Computed values

ωB97X-D3(BJ) predicts that the gas-phase reaction CH3CH2SH + Si(NH2)(OSiH3)3 → NH3 + Si(OSiH3)3(SCH2CH3) (second reactant: a molecular model of an amino group on oxide; surface modeled: silicon oxynitride) has an internuclear separation of the reacting H–S bond in the first reactant of 1.34 Å, a BO_Mayer(H–S) of the reacting bond in reactant 1 of 0.97, a reacting Si-N bond distance in reactant 2 of 1.70 Å, a MBO(Si–N) for the reacting bond in the second reactant of 1.31 and a Hirshfeld partial charge on Si at the reaction site of the second reactant of 0.58 e. ωB97X-D3(BJ) predicts that the post-reactive complex for CH$_3$CH$_2$SH + SiF(OSiH$_3$)$_3$ → HF + Si(OSiH$_3$)$_3$(SCH$_2$CH$_3$) (gas phase) (singlet; second reactant: a molecular model of a fluoride; surface modeled: silica) has a length of the H–S bond that is cleaved in the reaction of 2.10 Å, a H-S MBO (bond broken on reaction) of 0.15, a length of the Si–F bond that is cleaved in the reaction of 3.31 Å, a Si-F MBO (bond broken on reaction) of 0.06, a H–F distance (bond formed in the reaction) of 0.96 Å and a H–F Mayer BO (bond made in the reaction) of 0.86. ωB97X-D3(BJ) gives the gas-phase reaction CH3CH2SH + cyclo[OSiH2OSiH2] → CH3CH2SSiH2OSiH2OH (second reactant: a molecular model of a siloxane ring of two Si; surface modeled: silica) a d(H–S) of the broken bond in the product of 2.62 Å, a MBO(H···S) for the cleaved bond in the product of 0.06, a d(H–O) of the new bond in the product of 0.97 Å, a product Mayer bond order for the newly created H–O bond of 0.91, a d(Si–S) of the new bond in the product of 2.13 Å and a product Mayer bond order for the newly created Si–S bond of 1.12. ωB97X-D3(BJ) gives the reactant complex of the gas-phase reaction CH3CH2SH + Si(OH)3(Si(OH)3) → SiH(OH)3 + Si(OH)3(SCH2CH3) (singlet; second reactant: a molecular model of an oxygen vacancy, which is an Si-Si bond; surface modeled: silica) a length of the H–S bond that is cleaved in the reaction of 1.34 Å, a H-S MBO (bond broken on reaction) of 0.96, a Si–Si distance (breaking bond) of 2.32 Å, a Mayer bond index of the scissile Si–Si bond of 0.88, a H–Si distance (bond formed in the reaction) of 3.29 Å and a H–Si Mayer BO (bond made in the reaction) of 0.00.